How well do first-principles methods describe UPdSn (P63/mmc)?

Lattice constant a
- calculated, GGA-PBEsol: 4.914 Å
- expt.: 4.608 Å (CaIn2 type, X-ray diffraction)

Lattice constant c
- calculated, GGA-PBEsol: 5.67 Å
- expt.: 7.31 Å (CaIn2 type, X-ray diffraction)

Band gap
- calculated, HSE06: 0.00 eV
- calculated, GGA-PBEsol: 0.00 eV
- calculated, r²SCAN: 0.00 eV
- calculated, TASK: 0.00 eV
- calculated, LDA: 0.00 eV
- calculated, PBEsol+D3(BJ): 0.00 eV
- calculated, LDA+SOC: 0.00 eV
- calculated, PBEsol+SOC: 0.00 eV
- calculated, HISS: 0.00 eV
- calculated, optB86b-vdW: 0.00 eV
- expt.: 0 eV (CaIn2 type, a metal, no gap)